Simulation summary

With r2SCAN+rVV10 with HSE06 band edges, we obtain for the cubic BaSnO₃ (100)/cubic Si (100) heterointerface a hole barrier from BaSnO₃ into Si of -2.69 eV and an electron barrier from Si into BaSnO₃ of -1.22 eV.
With r2SCAN+rVV10, we obtain for Fm-3m Al(100) on P4mm BaTiO3(100) (remark: this method failed a lab check: work of separation) a work of separation per unit area of 1.84 J/m^2.